Simulation summary

Q: What does PBEsol ΔSCF on r²SCAN+rVV10 geometries give for a surface Hf atom (bonded to 3 O and 4 F, and to O of the adsorbate; 2.2 Å below the adsorbate-free surface's top heavy atom) beside intact adsorbed O3 on fluorinated (-111) facet of m-HfO2 (θ_F = 18.3 nm⁻²) (adsorbed at a surface density of 0.76 × 10¹⁴ per cm²) (remark: its lab check passed, but had no case like this; the surface is metastable, as it has a lower form; its calibration, in a metal, may not carry over; less sure for a transition metal in a compound)?
A: The Hf 4f7/2 binding energy (referenced to the vacuum level of the adsorbate-free surface, calibrated to one measured line) is 24.31 eV.